First-principles data

Au2CuAl in P4/mmm was studied in DFT-r2SCAN, where its Im ε_inter at ħω = 0.5 eV equals 36, its Im ε_inter at ħω = 0.75 eV equals 18, its Im ε_inter at ħω = 1 eV equals 14, its Im ε_inter at ħω = 1.25 eV equals 12, its Im ε_inter at ħω = 1.5 eV equals 6.9 and its Im ε_inter at ħω = 2 eV equals 10.

La3CoIn in R-3c was studied in DFT-r2SCAN, where its Im ε_inter at ħω = 0.5 eV equals 59, its Im ε_inter at ħω = 0.75 eV equals 58, its Im ε_inter at ħω = 1 eV equals 29, its Im ε_inter at ħω = 1.25 eV equals 23, its Im ε_inter at ħω = 1.5 eV equals 21 and its Im ε_inter at ħω = 2 eV equals 17.

Within r2SCAN+rVV10, vulcanite CuTe in Pmmn is found to have an Im ε_inter at ħω = 0.5 eV of 18, an Im ε_inter at ħω = 0.75 eV of 16, an Im ε_inter at ħω = 1 eV of 8.5, an Im ε_inter at ħω = 1.25 eV of 6.0, an Im ε_inter at ħω = 1.5 eV of 3.5 and an Im ε_inter at ħω = 2 eV of 1.9.

La3Ir4Ga2 in C2/m was studied in DFT-r2SCAN, where its Im ε_inter at ħω = 0.5 eV equals 66, its Im ε_inter at ħω = 0.75 eV equals 37, its Im ε_inter at ħω = 1 eV equals 32, its Im ε_inter at ħω = 1.25 eV equals 29, its Im ε_inter at ħω = 1.5 eV equals 25 and its Im ε_inter at ħω = 2 eV equals 20.